At the r²SCAN level, Nd₂Pd₂Pb (P4/mbm) shows a shear modulus of 30 GPa and a Young's modulus of 81 GPa.

According to r2SCAN+rVV10, K₂Sr₁₄Ge₃Te₉ (P1) has a net magnetic moment of 0.00 μB/atom.

At the HSE level, AgMgZnF₅ (C2/c) shows a calculated least direct gap of 4.18 eV.

At the r²SCAN level, the (001) face of BaSi₂O₅ (P2₁/c) shows a surface energy of 0.90 J/m2.

According to r2SCAN+U, MgNi₂O₃ (P4/mmm) has a largest atomic moment of 1.66 μB, a magnetisation of 0.00 T and a lead of parallel spins over the best other order of -117 meV per magnetic atom.

According to r²SCAN, Bi₃PdGe₂O₁₁ (Pnnn) has a formation energy of -1.31 eV/atom.

At the r2SCAN+rVV10 level, Li₂TeO₄ (P4₁22) shows a shear modulus of 47 GPa and a Young's modulus of 117 GPa.

At the r²SCAN level, the (001) face of CaGd₃Y₄N₈ (I4/mmm) shows a surface energy of 1.03 J/m2.

According to r2SCAN+rVV10, PtSbAs (Pbca) has a net magnetic moment of 0.00 μB/atom.

According to G0W0 with spin-orbit coupling, CaY2Th2Se8 (R-3m) has a calculated band gap of 3.10 eV.

According to r²SCAN, the (0001) face of ilmenite-type CaPbO₃ (R3̄) has an ionization energy of 4.69 eV.

At the r2SCAN+rVV10 level, TlIn3P4 (I-42m) shows a net magnetic moment of 0.00 μB/atom.